## amorphous InGaZnO_x (In/Ga/Zn molar ratio 5/1/6), Zn atom (bonded to 5 O; to 4 O without the defect; 2.45 Å from the defect) at interstitial H (charge -1; as a hydroxyl; nearest metals Zn at 2.4 Å, Zn at 2.5 Å, Zn at 2.5 Å, Ga at 2.7 Å and In at 2.8 Å)
r²SCAN results
remark: not checked against measurements; a learned potential made the glass; it may ionize in a larger cell; metals trap two of the electrons, and in HSE06 such forms are almost never as stable as charge +1; includes a lasting rearrangement of the glass; without the cell's charged background, about 0.2 eV higher per unit of positive charge; with the core hole its sign may differ
initial-state Zn 1s binding-energy shift (relative to its element's mean in the defect-free film): -0.17 eV
initial-state Zn 1s binding-energy shift (relative to the same atom without the defect): -0.50 eV

## amorphous InGaZnO$_4$ with a low mass density of 5.53 g cm⁻³, Zn atom (bonded to 4 O; to 5 O without the defect; 2.98 Å from the defect) at interstitial H (charge -1; as H on metal; nearest metals Zn at 1.7 Å, In at 1.9 Å, Zn at 3.0 Å, Ga at 3.3 Å and Ga at 3.5 Å)
r²SCAN results
remark: not checked against measurements; a learned potential made the glass; usually not the lowest form at this charge; without the cell's charged background, about 0.2 eV higher per unit of positive charge; with the core hole its sign may differ
initial-state Zn 1s binding-energy shift (relative to its element's mean in the defect-free film): -0.20 eV
initial-state Zn 1s binding-energy shift (relative to the same atom without the defect): -0.09 eV

## a-GaZnO (Ga:Zn = 1:5), Zn atom (bonded to 4 O; 3.72 Å from the defect) (the lower in shift of 2 such) at an O vacancy holding two H (charge +2; as one H on metal and a hydroxyl; the missing O was bonded to 2 Ga and 1 Zn; nearest metals Ga at 1.4 Å, Zn at 1.9 Å, Ga at 2.3 Å, Zn at 3.6 Å and Zn at 3.6 Å)
r²SCAN results
remark: not checked against measurements; a learned potential made the glass; includes a lasting rearrangement of the glass; without the cell's charged background, about 0.2 eV higher per unit of positive charge; with the core hole its sign may differ
initial-state Zn 1s binding-energy shift (relative to its element's mean in the defect-free film): -0.59 eV
initial-state Zn 1s binding-energy shift (relative to the same atom without the defect): -0.44 eV

## amorphous In-Ga-Zn oxide (In:Ga:Zn = 3:1:2), Zn atom (bonded to 5 O; 3.45 Å from the defect) at interstitial H (charge -1; as H on metal; nearest metals In at 1.8 Å, Ga at 2.2 Å, Zn at 2.3 Å, In at 3.1 Å and In at 3.3 Å)
r²SCAN results
remark: not checked against measurements; a learned potential made the glass; usually not the lowest form at this charge; without the cell's charged background, about 0.2 eV higher per unit of positive charge; with the core hole its sign may differ
initial-state Zn 1s binding-energy shift (relative to its element's mean in the defect-free film): -0.47 eV
initial-state Zn 1s binding-energy shift (relative to the same atom without the defect): -0.09 eV